First-principles data

| crystal | system | functional | remark | energy relative to the monoclinic phase [meV per formula unit] |
|---|---|---|---|---|
| antipolar o-ZrO2 (Pbca) with 12.5% of cation sites occupied by Al and 6.25% by W | zero pressure, one Zr26Al4W2O64 SQS | r2SCAN+rVV10 | not checked against measurements | 82.5 |